Calculated properties

HSE06-D3(BJ)//r2SCAN+rVV10 with a CCSD(T) cluster correction predicts that the etch step (*O)SiCl3 + Cl2(g) → *OCl + SiCl4(g) (Cl2 breaking the last Si-O back bond; once the site has reacted with 2 HCl) on α-cristobalite SiO2(101) with 4.9 single silanols per nm² (1.63 nm² cell) (remark: r2SCAN+rVV10 missed its lab check on barriers; a lower path may exist) has an E_act (adsorbed reactants → TS) of 3.40 eV, a ΔETS vs. isolated reactants of 3.12 eV, a reverse barrier from the adsorbed products of 1.86 eV and an overall energy barrier (largest increase from any state to a subsequent one, including desorption) of 3.40 eV.
RPBE//r2SCAN+rVV10 predicts that the etch step (*Ge)2(*GeH)Ge(OH) + HF(g) + HF(g) → (*Ge)2(*GeH)GeF + HF(g) + H2O(g) (HF replacing OH, with a second HF as the proton's relay) on Ge(100)-(2×1) fully covered by OH–Ge–Ge–H dimers, all oriented the same way within the row (Ge with initial-state bonds to O at 1.80 Å and to Ge at 2.44, 2.45 and 2.52 Å, 1.80 Å bond cleaving, in a 1.28 nm² cell) (remark: r2SCAN+rVV10 missed its lab check on barriers) has an E_act (adsorbed reactants → TS) of 0.58 eV, a ΔETS vs. isolated reactants of -0.36 eV, a reverse barrier from the adsorbed products of 0.32 eV and an overall energy barrier (largest increase from any state to a subsequent one, including desorption) of 0.59 eV.
HSE06-D3(BJ)//r2SCAN+rVV10 with a ωB97M-V cluster correction predicts that the reaction Ta-N-H* + AlCl3 → Ta-N-AlCl2* + HCl (next cycle's ligand exchange; following N-H* + TaCl5 → N-TaCl4* + HCl and then N-TaCl4* + NH3 → N-TaCl3(NH2)* + HCl and then N-TaCl3(NH2)* + NH3 → N-TaCl2(NH2)2* + HCl and then N-TaCl2(NH2)2* + NH3 → N-TaCl(NH2)3* + HCl and then N-TaCl(NH2)3* + NH3 → N-Ta(NH2)4* + HCl; the grafted Ta is bonded to one NH of the surface) on β-Si₃N₄(0001) slab with 6.0 NH₂ and 6.0 NH surface sites per nm² (slab area 1.50 nm² per cell) (remark: r2SCAN+rVV10 missed its lab check on barriers; a higher saddle may lie on the way; a lower path may exist) has an activation barrier from an intermediate of 1.54 eV, a ΔETS (vs. separated reactants) of -1.42 eV and a reverse barrier from the adsorbed products of 1.17 eV.